Relaxed structures from a DFT study of the reaction HCOOH* → CHOH* + O* on Ru(0001) precovered with 1.3 chd per nm²

They can include metastable forms and reference structures, such as a clean host or a free molecule. Learned potentials proposed many of the starting structures, and made any amorphous part.

A slab (C12H16Ru100), relaxed in rev-vdW-DF2 with the first 50 atoms held:
128
Lattice="13.5531 0 0 -6.7765 11.7373 0 0 0 22.5" pbc="T T F"
Ru 0 1.565 6
Ru 2.711 1.565 6
Ru 5.421 1.565 6
Ru 8.132 1.565 6
Ru 10.842 1.565 6
Ru -1.355 3.912 6
Ru 1.355 3.912 6
Ru 4.066 3.912 6
Ru 6.777 3.912 6
Ru 9.487 3.912 6
Ru -2.711 6.26 6
Ru 0 6.26 6
Ru 2.711 6.26 6
Ru 5.421 6.26 6
Ru 8.132 6.26 6
Ru -4.066 8.607 6
Ru -1.355 8.607 6
Ru 1.355 8.607 6
Ru 4.066 8.607 6
Ru 6.776 8.607 6
Ru -5.421 10.955 6
Ru -2.711 10.955 6
Ru 0 10.955 6
Ru 2.711 10.955 6
Ru 5.421 10.955 6
Ru 1.355 0.782 8.138
Ru 4.066 0.782 8.138
Ru 6.777 0.782 8.138
Ru 9.487 0.782 8.138
Ru 12.198 0.782 8.138
Ru 0 3.13 8.138
Ru 2.711 3.13 8.138
Ru 5.421 3.13 8.138
Ru 8.132 3.13 8.138
Ru 10.843 3.13 8.138
Ru -1.355 5.477 8.138
Ru 1.355 5.477 8.138
Ru 4.066 5.477 8.138
Ru 6.777 5.477 8.138
Ru 9.487 5.477 8.138
Ru -2.711 7.825 8.138
Ru 0 7.825 8.138
Ru 2.711 7.825 8.138
Ru 5.421 7.825 8.138
Ru 8.132 7.825 8.138
Ru -4.066 10.172 8.138
Ru -1.355 10.172 8.138
Ru 1.355 10.172 8.138
Ru 4.066 10.172 8.138
Ru 6.777 10.172 8.138
Ru 0.012 1.572 10.272
Ru 2.717 1.569 10.266
Ru 5.423 1.562 10.281
Ru 8.132 1.57 10.276
Ru 10.84 1.57 10.277
Ru -1.348 3.916 10.257
Ru 1.361 3.91 10.258
Ru 4.073 3.913 10.277
Ru 6.777 3.911 10.28
Ru 9.478 3.92 10.256
Ru 2.716 6.25 10.288
Ru -2.719 6.258 10.264
Ru -0.007 6.263 10.279
Ru 5.421 6.263 10.28
Ru 8.13 6.262 10.287
Ru -4.066 8.608 10.277
Ru -1.354 8.608 10.26
Ru 1.35 8.605 10.252
Ru 4.066 8.621 10.285
Ru 6.777 8.605 10.269
Ru -5.416 10.95 10.277
Ru 5.415 10.938 10.293
Ru -2.71 10.955 10.276
Ru 0.005 10.951 10.272
Ru 2.701 10.957 10.267
Ru 1.385 0.763 12.33
Ru 4.068 0.784 12.342
Ru 6.749 0.797 12.33
Ru 9.488 0.809 12.348
Ru 12.267 0.766 12.309
Ru 2.728 3.118 12.334
Ru 5.428 3.131 12.345
Ru 8.122 3.119 12.337
Ru 1.366 5.46 12.336
Ru 4.088 5.456 12.337
Ru 6.772 5.477 12.346
Ru 9.454 5.501 12.336
Ru 2.71 7.797 12.335
Ru 5.45 7.807 12.334
Ru 8.136 7.825 12.345
Ru -2.721 7.855 12.327
Ru -0.024 7.851 12.316
Ru -4.059 10.167 12.346
Ru -1.384 10.175 12.329
Ru 6.812 10.17 12.336
Ru -0.002 3.077 12.37
Ru 10.865 3.128 12.356
Ru -1.347 5.507 12.388
Ru 4.102 10.192 12.44
Ru 1.313 10.159 12.467
H 2.771 7.49 14.204
C 3.12 11.146 14.343
C -0.699 2.769 14.427
C 11.442 3.257 14.436
H 1.06 5.283 14.374
H 10.097 0.495 14.485
C -2.258 4.697 14.473
C 1.733 10.717 14.52
C -1.131 5.579 14.565
C 1.431 9.321 14.567
C 4.199 10.224 14.612
H -0.654 1.69 14.679
H 10.299 5.107 14.7
H -1.376 6.603 14.871
C 2.522 8.334 14.948
H 0.43 9.062 14.924
H 5.154 10.672 14.907
H 1.011 11.451 14.887
H 10.683 2.688 14.993
C 0.199 5.059 15.085
H 4.653 8.242 15.342
H 1.229 3.167 15.376
C 0.201 3.559 15.385
C 3.835 8.98 15.393
H 2.129 7.687 15.755
H 0.487 5.631 15.987
H -0.195 3.416 16.413
H 3.734 9.27 16.459
